Calculated properties

When the reaction Ru(acac)3(g) → Ru(s) + 15/4 C2H4(g) + 6 CO(g) + 3/2 CH4(g) (acac: acetylacetonate) is calculated with ωB97M(2) with measured sublimation enthalpies (remark: the same calculation in ωB97M-V missed its lab check), the reaction enthalpy at 298 K is 5.29 eV. When Rh(s) growth from the gas-phase reactants Rh(CH$_{2}$CHCH$_{2}$)$_{3}$ + 9 NH$_{3}$ with 9 HCN and 33/2 H$_{2}$ as gaseous by-products is calculated with ωB97M(2) with measured sublimation enthalpies (remark: the same calculation in ωB97M-V missed its lab check), the reaction enthalpy at 298 K is 14.71 eV. We ran ωB97M-V with measured sublimation enthalpies on the reaction MoCp(CO)2(NO)(g) + 1/6 (CH3)3CNH2(g) → Mo(s) + 1/6 CH3C(CH2)CH3(g) + 11/8 CH2CHCCH(g) + 3/2 CO2(g) + 7/12 N2(g) (remark: this method missed its lab check) and found that its reaction enthalpy at 298 K is -0.15 eV. We ran ωB97M(2) with measured sublimation enthalpies on the reaction 1/3 Al(C2H5)3(g) + IrCl(CO)3(g) → Ir(s) + 1/3 AlCl3(g) + 1/2 C2H4(g) + 1/2 C2H6(g) + 3 CO(g) (remark: the same calculation in ωB97M-V missed its lab check) and found that its reaction enthalpy at 298 K is 0.85 eV.